{"compound": "CuAsO4", "space_group": "C2/c", "system": "neutral Cu vacancy defect, 36-atom host supercell", "method": "hybrid DFT (HSE06)", "average nearest-neighbor outward relaxation at the defect site [angstrom]": -0.166, "largest displacement magnitude among host-lattice atoms [angstrom]": 0.544}